| Compound | Space group | System | Functional | Result |
|---|---|---|---|---|
| InAlO<sub>2</sub> | P6<sub>3</sub>/mmc | - | vdW-DF2 | volume per atom 13.1 Å³ per atom |
| AlBNP | P3m1 | at 5 GPa | PBEsol | volume per atom 11.1 Å³ per atom |
| K<sub>2</sub>PdS<sub>2</sub> | Cmc2<sub>1</sub> | - | HSE06 | incompressibility 36 GPa |
| LaCuGe2Si | I4mm | - | HSE06 | theoretical E<sub>g</sub> 0.00 eV |
| IGZO (InGaZnO<sub>4</sub>) | R3m | -1% biaxial strain in the (0001) plane | vdW-DF-C09 | E(ε) − E(0) 1.877 meV per atom; average in-plane stress (tensile positive) -2.630 GPa |
| MgAl2TiO6 | R3 | -2.4% uniaxial strain along [0001] | MACE-MPA-0 (machine-learned potential) | frequency of the lowest Γ-point optical mode (negative values denote imaginary frequencies) 233.4 1/cm |
| Co2MnNiB2 | Fmm2 | - | optB86b-vdW | density of electronic states g(E) within roughly 0.2 eV on either side of the Fermi level 0.965 states/eV per atom; DOS spin polarization near E<sub>F</sub> -39.00 %; maximum site-projected spin moment 2.632 μ_B |
| Ag<sub>2</sub>PbSTe<sub>2</sub> | Cmc2<sub>1</sub> | - | LDA | density of electronic states g(E) within roughly 0.4 eV on either side of the Fermi level 0.624 states/eV per atom |